Simulation summary

r2SCAN+rVV10//rev-vdW-DF2 run on the reaction MoCl5* → MoCl4* + Cl* on Mo(110) precovered with 3.6 CH3 per nm², 1.12 nm² cell (remark: the same calculation in rev-vdW-DF2 missed its lab check on clean surfaces' barriers; a bond is so stretched that an adsorbate may be little more than its pieces; an adsorbed state may be short-lived; it may split as it lands; the saddle has no imaginary mode on a rigid slab; the layer rearranges into a higher form than its reference, and a lower one may exist) finished: activation energy from the adsorbed reactant = 0.18 eV
r2SCAN+rVV10//rev-vdW-DF2 run on *HCN → *CH + *N on Ru(0001) predosed with fluorine to 7.9 atoms nm⁻², 1.02 nm² cell (remark: the same calculation in rev-vdW-DF2 missed its lab check on clean surfaces' barriers; the layer rearranges into a higher form than its reference, and a lower one may exist; the barrier may be too low, as DFT didn't follow the whole path) finished: activation energy from the adsorbed reactant = 0.87 eV, reverse E_a relative to isolated adsorbed products = 2.27 eV, TS energy shift, covered minus clean surface, gas-referenced = 1.00 eV
RPBE//rev-vdW-DF2 run on *SiH₃I → *SiH₃ + *I over Cu(111) (remark: the reactant is unbound in this method, so this means little) finished: activation energy from the adsorbed reactant = 0.08 eV
optB88-vdW//rev-vdW-DF2 run on SiHF₃* → SiF₃* + H* on the Si-terminated CoSi₂(111) surface (remark: the same calculation in rev-vdW-DF2 missed its lab check; DFT didn't follow the whole path) finished: activation energy from the adsorbed reactant = 0.59 eV, apparent activation barrier, referenced to the gas-phase reactant = 0.32 eV
r2SCAN+rVV10//rev-vdW-DF2 run on elementary step CCCCC* + * → CCC* + C2* on Rh(111) (remark: the same calculation in rev-vdW-DF2 missed its lab check; the slab's lower magnetic state isn't used) finished: activation energy from the adsorbed reactant = 1.53 eV
RPBE//rev-vdW-DF2 run on the reaction Ti(CH3CH(CH3)O)4* → Ti(CH3CH(CH3)O)3* + CH3CH(CH3)O* on Si-terminated C54-TiSi2(111) precovered with 17.6 Ti per nm², 1.82 nm² cell (remark: an adsorbed state may be short-lived; only an estimate, as no saddle converged) finished: activation energy from the adsorbed reactant = 0.19 eV
rev-vdW-DF2 run on AlH(CH₃)₂Cl* → AlH(CH₃)₂* + Cl* on the Al-terminated Al₃Ta(110) surface (remark: this method missed its lab check) finished: activation energy from the adsorbed reactant = 0.43 eV
r2SCAN+rVV10//rev-vdW-DF2 run on elementary step AlH₂F* → AlHF* + H* at the Al/Ni-terminated (110) surface of NiAl (remark: the same calculation in rev-vdW-DF2 missed its lab check) finished: activation energy from the adsorbed reactant = 0.08 eV, apparent activation barrier, referenced to the gas-phase reactant = -2.32 eV
optB88-vdW//rev-vdW-DF2 run on the reaction CH2CH* → CH2C* + H* on Mo/N-terminated β-Mo2N(001) (remark: the same calculation in rev-vdW-DF2 missed its lab check) finished: activation energy from the adsorbed reactant = 0.13 eV
r2SCAN+rVV10//rev-vdW-DF2 run on TaNI₃* + HI* formation from Ta(HI)NI₃* on the (101̄1) plane of ε-TaN with a terminating N layer (remark: the same calculation in rev-vdW-DF2 missed its lab check; the path may rise further; only an estimate, as no saddle converged) finished: activation energy from the adsorbed reactant = 0.00 eV
r2SCAN+rVV10//rev-vdW-DF2 run on elementary step CH₃NC(CH₃)NCH₂* → CH₃NC(CH₃)NCH* + H* at the Co/Si-terminated (100) surface of CoSi (remark: the same calculation in rev-vdW-DF2 missed its lab check; the slab's lower magnetic state isn't used) finished: activation energy from the adsorbed reactant = 0.84 eV, apparent activation barrier, referenced to the gas-phase reactant = -2.57 eV
r2SCAN+rVV10//rev-vdW-DF2 run on ring opening of adsorbed cyclo[C(CH)CHCHCHCH] to adsorbed CHCHCHCHCCH on the Si-terminated (011) surface of PtSi (lattice parameters b < a < c) (remark: the same calculation in rev-vdW-DF2 missed its lab check) finished: activation energy from the adsorbed reactant = 1.80 eV
r2SCAN+rVV10//rev-vdW-DF2 run on *CH₃C(CH₃)OH → *CH₃C(CH₂)OH + *H over Ir(111) (remark: the same calculation in rev-vdW-DF2 missed its lab check) finished: activation energy from the adsorbed reactant = 0.42 eV
RPBE//rev-vdW-DF2 run on the reaction SiHI* → SiH* + I* on Ni/Si-terminated NiSi(111) finished: activation energy from the adsorbed reactant = 0.46 eV
RPBE//rev-vdW-DF2 run on reaction Sc(Me-amd)2* → Sc(CH3NC(CH3)NCH2)(Me-amd)* + H* on Al/Sc-terminated Al3Sc(111), Me-amd: N,N'-dimethylacetamidinate finished: activation energy from the adsorbed reactant = 1.08 eV
rev-vdW-DF2 run on elementary step BH₂N(CH₃)₂* + * → N(CH₃)₂* + BH₂* on W(110) (remark: this method missed its lab check; the barrier may be too low, as DFT didn't follow the whole path) finished: activation energy from the adsorbed reactant = 1.16 eV, apparent activation barrier, referenced to the gas-phase reactant = -1.58 eV